Simulation summary

[r2SCAN+rVV10] Ge2HfN4 (space group Cc), C substituting for N (site 4 of 4), 1 in 16: M_tot per cell = 1 μ_B, max. atomic spin moment ms = 0.387 μ_B
[WC] HfPN3 (space group Amm2), Si substituting for P, 1 in 6 (remark: doubtful): M_tot per cell = 0.197 μ_B, max. atomic spin moment ms = 0.017 μ_B